DFT results

Crystal; Space group; System; Theory; Result; lab value
V7S13; P-1; -; r2SCAN+rVV10; net magnetic moment μ 0.60 μB per atom; -
magnesium selenide (Mg35Se); P3m1; -; r²SCAN; average volume per atom 22.5 Å³ per atom; -
SnNaCsSi5As4P2; P2_1/m; -; r²SCAN; "crystallographic density Dx 3.28 g/cm^3; energy of cohesion 3.61 eV/atom"; -
AlMgBO4; P1; -; r²SCAN; "crystallographic density Dx 3.47 g/cm^3; energy relative to competing phases 16 meV/atom; energy of cohesion 6.28 eV/atom"; AlMgBO4 (sinhalite, Pnma): density 3.48 g/cm³ (single crystal, natural gem, some iron)
CsSr3Nb8O16; Pm; -; r²SCAN; average volume per atom 14.0 Å³ per atom; -
hafnium titanium silicide (HfTi2Si6); Cmcm; (103) face; r²SCAN; γ_surf 1.68 J/m2; -
TiAlInGeO6; C2; -; r²SCAN; bulk modulus B 17 GPa; -
Si15As16P2S15; P1; -; G0W0 with spin-orbit coupling; calculated energy gap 1.17 eV; -
cesium palladium iodide (Cs8PdI6); P4/mmm; -; r2SCAN+rVV10; average volume per atom 47.7 Å³ per atom; -
Na2TiO3; Cmc21; -; r²SCAN; "self-trapping energy of the electron polaron 0.84 eV; electron polaron level below the CBM 1.98 eV; energy level below the CBM of an electron self-trapped on Ti 1.98 eV"; -
AgCuInGaSe4; I-4; -; r2SCAN+rVV10; net magnetic moment μ 0.00 μB per atom; -
intermetallic Ti2CoAl3; P-4m2; -; r²SCAN; "shear modulus μ 86 GPa; modulus of elasticity in tension 210 GPa"; -
magnesium vanadium oxide (Mg7VO8); Fm-3m; -; r²SCAN; average volume per atom 9.4 Å³ per atom; -
ilmenite-type cadmium metagermanate; -; -; r²SCAN; "crystallographic density Dx 6.83 g/cm^3; energy relative to competing phases 12 meV/atom; energy of cohesion 4.33 eV/atom"; CdGeO3 (diopside type, C2/c): density 5.7 g/cm³ (direct density measurement)
Mn2AlSi; I4/mmm; -; r²SCAN; "elongation of the equilibrium morphology 1.13; flatness of the crystal's equilibrium form 1; area-weighted mean surface energy from the Wulff construction 1.42 J/m2; energy of formation for a particle 5 nanometres in size -0.155 eV/atom; sphericity of the equilibrium crystal shape 0.90"; -
magnesium tungsten oxide (Mg3WO6); Ia-3; -; r²SCAN; "crystallographic density Dx 5.47 g/cm^3; energy relative to competing phases 43 meV/atom; energy of cohesion 5.75 eV/atom"; -
chalcopyrite AlInAs2(110); I-42d; -; r²SCAN; γ_surf 0.70 J/m2; -
intermetallic ZnAl; R-3m; -; r²SCAN; "shear modulus μ 27 GPa; modulus of elasticity in tension 74 GPa"; -
Zr19Te20; P63/mmc; -; r²SCAN; heat of formation -1.03 eV/atom; -
NaMn2FeO6; C2/m; -; r2SCAN+U; heat of formation -1.86 eV/atom; -
Ge2As2Te5; P-3m1; -; r2SCAN+D4; "shear modulus μ 27 GPa; modulus of elasticity in tension 66 GPa"; -
LiMg4SbTe3; R3m; -; r2SCAN+rVV10; average volume per atom 30.6 Å³ per atom; -
B2 ScPt; Pm-3m; -; r²SCAN; "crystallographic density Dx 11.25 g/cm^3; energy of cohesion 6.16 eV/atom; Fermi-level density of states 0.543 per eV per atom"; -
anti-CdI2-type dititanium oxide(01-12); -; -; r²SCAN; γ_surf 2.00 J/m2; -